Computed values

- Na2Zn2S3 (P21/c, monoclinic), (010)-oriented surface, thickness t = 3.5 Å: PBEsol average nearest-neighbor distance ⟨d_NN⟩ 2.333 angstrom, slab thickness between the outermost nuclei 2.072 angstrom, shortest interatomic distance 2.174 angstrom
- Ti3Be (Immm, orthorhombic): PBE (remark: doubtful: the cell and its end members may not have kept one structure) mixing energy relative to Be and Ti in the P63/mmc structure 24.52 meV/atom
- SnSi3O8 (P2/m, monoclinic), Sb(Si) center (site 2 of 2), substituted fraction x = 1/12: r2SCAN theoretical max. energy gap near E_F 2.813 eV, theoretical energy gap between occupied and unoccupied states 0.000 eV
- fcc platinum, Mn(Pt) center, substituted fraction x = 1/27: PBEsol (remark: doubtful) N(E) within ~0.4 eV of E_F 1.371 states/eV per atom, spin polarization near E_F 4.84 %